Simulation summary

| Compound | Symmetry | Case | Method | Remark | Surface energy [J/m²] |
|---|---|---|---|---|---|
| CuSbSe | #31 | (100)-oriented surface, 7.7-Å-thick slab | DFT-PBEsol | - | 0.45 |
| TlAsTe2 | #160 | (11-20)-oriented surface, 8.3-Å-thick slab | DFT-PBEsol | - | 0.26 |
| HfTa5Mo4 | #123 | (110)-oriented surface, 9.1-Å-thick slab | HSE12 | doubtful: it includes the strain energy of another functional's geometry | 2.65 |
| U2Ni2In | #127 | (100)-oriented surface, 3.7-Å-thick slab | BEEF-vdW | doubtful: it includes the strain energy of another functional's geometry | 1.56 |